RbKLi2Se2 (P4mm), +3% equibiaxial strain in (110) | r²SCAN+D3(BJ) | atomic volume: 26.0 A^3/atom
MgIn2GeN4 (I-42m) | r2SCAN meta-GGA | second-order elastic constant C13: 126.8 GPa | second-order elastic constant C33: 186.9 GPa | second-order elastic constant C44: 107.1 GPa | VRH Poisson's ratio: 0.297 | longitudinal wave speed c_L in a polycrystal: 6.449 km s⁻¹ | transverse wave speed c_T in a polycrystalline solid: 3.463 km s⁻¹
dolomite-type BaB2TiO6 (R-3) | r²SCANh | calculated electronic band gap: 3.92 eV
antiperovskite Sr3PbO (Pm-3m) | SevenNet-l3i5 (machine-learned potential) | formation enthalpy: -1.45 eV/atom
BaHgAsH (P4/nmm) | HSE03 (remark: doubtful: it relaxed to a cell whose proportions differ from the given one's by over 8%; without LO-TO splitting) | maximum zone-center phonon frequency (no LO-TO splitting): 763 1/cm
NaCdP (P6_3/mmc) | GGA-PBEsol | second-order elastic constant C33: 23.38 GPa | second-order elastic constant C44: 15.11 GPa | VRH Poisson's ratio: 0.267 | longitudinal wave speed c_L in a polycrystal: 3.886 km s⁻¹ | transverse wave speed c_T in a polycrystalline solid: 2.190 km s⁻¹ | θ_D from elastic constants: 257.8 K
2H delafossite YCuO2 | r2SCAN meta-GGA | minimum optical phonon frequency ω_min at the Γ point (imaginary modes negative): 38.45 1/cm | mean clamped-ion dielectric constant: 4.637 | orientationally averaged refractive index in the long-wavelength limit: 2.153 | double refraction (n_e − n_o): -0.156
AgZn2InSe4 (I-42m), -3% biaxial strain in the (001) plane | r2SCAN meta-GGA | minimum optical phonon frequency ω_min at the Γ point (imaginary modes negative): 42.31 1/cm
cuprite (Cu2O), uniaxial strain ∥ [110]: +3%, transverse dimensions constant | rigid-ion Morse (force field) | strain energy E_s: 4.606 meV atom⁻¹ | uniaxial tensile stress (negative in compression): 3.742 GPa
LaPt3Al2 (P6/mmm) | HSE06 hybrid DFT | maximum zone-centre vibrational frequency of the computational cell: 425.1 1/cm
Sr2BN2Cl (R-3m) | BEEF-vdW (remark: without LO-TO splitting) | maximum zone-center phonon frequency (no LO-TO splitting): 1716 1/cm
Ge2SSeTe2 (C2) | GGA-PBEsol | θ_D from elastic constants: 159.5 K
In3Ga2As2P3 (R3m) | GGA-PBEsol | minimum optical phonon frequency ω_min at the Γ point (imaginary modes negative): 34.86 1/cm | average lattice thermal conductivity at 300 K: 15.46 W m-1 K-1 | κ_ph(300 K) perpendicular to the c axis: 17.49 W m-1 K-1 | directionally averaged lattice thermal conductivity at 300 K without isotope scattering: 15.58 W m-1 K-1
Al2BN2P (Imm2) | PET-OMat-S (machine-learned potential) | minimum optical phonon frequency ω_min at the Γ point (imaginary modes negative): 253.2 1/cm
Rb4K4Se3S (Pm) | r2SCAN meta-GGA | calculated electronic band gap: 2.60 eV
Sn3Se2I2 (C2/m) | r²SCAN+rVV10 | avg. NN distance at the Se site (5 neighbors): 2.938 Å
Nb2AsP (Pc) | PET-OMAD-S (machine-learned potential) | incompressibility: 167 GPa
Na3VS3Se (R3m) | GGA-PBEsol | minimum optical phonon frequency ω_min at the Γ point (imaginary modes negative): 37.74 1/cm | mean clamped-ion dielectric constant: 2.470 | orientationally averaged refractive index in the long-wavelength limit: 1.572
Ca2Sn3Al (Cm), on the lattice of Ca2Ga3Al | MACE-MPA-0 (machine-learned potential) | minimum optical phonon frequency ω_min at the Γ point (imaginary modes negative): 41.54 1/cm
YPdAgGe2 (I-4m2) | HSE06 hybrid DFT | minimum optical phonon frequency ω_min at the Γ point (imaginary modes negative): 83.62 1/cm
LiRhS2 (P-3m1), [0001]–[1-100] shear strain: +3% | GGA-PBEsol (remark: without LO-TO splitting) | maximum zone-center phonon frequency (no LO-TO splitting): 341 1/cm
Na2RbPS4 (I-42m) | SOGGA | minimum optical phonon frequency ω_min at the Γ point (imaginary modes negative): 55.24 1/cm | mean clamped-ion dielectric constant: 3.714 | orientationally averaged refractive index in the long-wavelength limit: 1.927 | double refraction (n_e − n_o): 0.013
Co2Sn2Si (P-3m1) | HISS (remark: without LO-TO splitting) | maximum zone-center phonon frequency (no LO-TO splitting): 367 1/cm
Hf4Si2AsPTe4 (I-42m) | vdW-DF2 | D(E) averaged from about 0.4 eV below to about 0.4 eV above E_F: 0.251 states/eV per atom